Simulation summary

Fe2OsP4Ru (space group Pm)
functional: r2SCAN
ΔE_f: -0.4 eV/atom

ordered Hf0.5Zr3.5V3Fe3W2 (space group R3m)
functional: MACE-MPA-0 (machine-learned potential)
ΔE_f: -0.1 eV/atom

ordered Hf0.5Zr1.5Au (space group P4mm)
functional: HSE06
remark: doubtful: it includes the strain energy of another functional's geometry
ΔE_f: -0.5 eV/atom

RhPCl2 (space group P3m1), sheet, 1 layer
functional: vdW-DF2
ΔE_f: -0.8 eV/atom

ordered CuAlSe0.5Te1.5 (space group C2)
functional: HSE06
remark: doubtful: it includes the strain energy of another functional's geometry
ΔE_f: -0.6 eV/atom

Al4N3P (space group P3m1)
functional: r2SCAN
ΔE_f: -1.2 eV/atom

Al2Au7Cu (space group I4/mmm)
functional: HSE06
remark: doubtful: it includes the strain energy of another functional's geometry
ΔE_f: -0.2 eV/atom

Au2EuGe2SrZn4 (space group Amm2)
functional: HSE06
ΔE_f: -0.5 eV/atom

P2Pt2SrY (space group P-3m1)
functional: OFR2
remark: doubtful: it includes the strain energy of another functional's geometry
ΔE_f: -1.3 eV/atom

AlFe5Ga2 (space group I4/mmm)
functional: MS-PBEl
remark: doubtful: it includes the strain energy of another functional's geometry
ΔE_f: -0.1 eV/atom

ZrPdIn2 (space group Cmcm)
functional: HSE06
remark: doubtful: it includes the strain energy of another functional's geometry
ΔE_f: -0.5 eV/atom

ordered Hf0.75Ti0.25Bi (space group Pmmn), freestanding sheet, 1L
functional: rVV10
ΔE_f: 0.0 eV/atom

Au2Mg3Pt (space group P4/mmm)
functional: rev-vdW-DF2
remark: doubtful: it includes the strain energy of another functional's geometry
ΔE_f: -0.7 eV/atom

Li4Pb2SnGeS4Se4 (space group P2)
functional: PBEsol
ΔE_f: -0.8 eV/atom

F4Pd (space group I41md)
functional: LDA
ΔE_f: -1.4 eV/atom

ordered Mo0.75W0.25Te2 (space group Pm)
functional: rVV10
ΔE_f: -0.1 eV/atom